DFT results

c-diindium trioxide, Sc at the In position, charge +1, spin 1/2, on the In site with 6 O at a mean 2.19 Å, about C1 symmetry, nucleus: In with 5 O at 2.08 to 2.19 Å, 2.52 Å from the atom with the most spin by DD-PBE0 on HSE06 geometries (remark: the isotropic part lacks core polarization) -> A_iso(¹¹⁵In) -244 MHz, anisotropic ¹¹⁵In hyperfine interaction constant b (A∥ = a + 2b) -3.50 MHz
InGaZnO4 (space group P2/m), Os on Ga's site, Ga and Zn ordered in rows, charge +3, spin 1, about Cs symmetry, nucleus: In with 6 O at 2.14 to 2.39 Å, 3.72 Å from the atom with the most spin by PBEsol on HSE06 geometries (remark: the isotropic part lacks core polarization) -> A_iso(¹¹⁵In) 7.95 MHz, anisotropic ¹¹⁵In hyperfine interaction constant b (A∥ = a + 2b) 2.25 MHz